First-principles data

crystal, system, theory, remark, quadrupolar coupling C_Q(²H) [MHz], electric field gradient asymmetry parameter
"a-InGaZnO4 (low density, 5.24 g/cc)", "H atom (neighbours In at 1.86 Å (which has 4 O), In at 1.94 Å (5 O); nearest O at 2.71 and 2.79 Å) at an O vacancy holding one H (charge +1; as H on metal; the missing O was bonded to 2 In and 1 Zn; nearest metals In at 2.0 Å, In at 2.1 Å, Zn at 2.2 Å, Zn at 3.1 Å and Ga at 3.2 Å)", LAK on r²SCAN geometries, "such values missed their lab check, which had only other elements; a learned potential made the glass", 0.069, 0.04